First-principles data

crystal & space group & method & remark & density of states within about 0.2 eV of the Fermi level [states/eV per atom] \\
\hline
In2Ga2NAs3 & P3m1 & vdW-DF-C09 & - & 0.143 \\
Al$_5$N$_3$P$_2$ & No. 139 & SOGGA & - & 0.148 \\
tin carbide Sn$_2$C$_3$ & No. 74 & optB88-vdW & doubtful: the k-mesh, or the interpolation on it, may be too coarse & 0.337 \\
hafnium tungsten cobalt germanide Hf$_3$WCo$_2$Ge$_3$ & No. 38 & LDA & - & 0.550 \\